[r2SCAN meta-GGA] orthorhombic W2MoSi6(001) (Immm), 4.8 Å film: mean density of states in a window of roughly ±0.2 eV centred on EF = 0.868 states/eV per atom
[DFT (PBE)] hexagonal zirconium mononitride(10-10) (P63/mmc), 5.5 Å film: mean density of states in a window of roughly ±0.2 eV centred on EF = 0.427 states/eV per atom
[DFT (PBEsol)] monoclinic ordered NiGe0.5Si0.5(001) (P21), 9.2 Å film: mean density of states in a window of roughly ±0.2 eV centred on EF = 0.315 states/eV per atom
[DFT (PBEsol)] bcc iron (Im-3m): mean density of states in a window of roughly ±0.2 eV centred on EF = 0.972 states/eV per atom, Fermi-surface average of vF = 3.941 10⁵ m/s, spin polarisation of the electronic states near the Fermi level = 45.71 %, maximum site-projected spin moment = 2.189 μ_B; vs experiment: ordered moment = 2.18 μB (for Fe, spin moment, 3d plus 4s, neutron diffraction)